CLu4S2 (space group Cmmm, No. 65) by HSE03 → density of states within about 0.2 eV of the Fermi level 0.343 states/eV per atom
CNTaZr2 (space group C2, No. 5) by r2SCAN+SOC → density of states within about 0.2 eV of the Fermi level 0.319 states/eV per atom
N4Nb2RuTi (space group P-3m1, No. 164) by r2SCAN-L → density of states within about 0.2 eV of the Fermi level 0.676 states/eV per atom
AuCaSr2 (space group P4mm, No. 99) by r2SCAN+rVV10 → density of states within about 0.2 eV of the Fermi level 0.803 states/eV per atom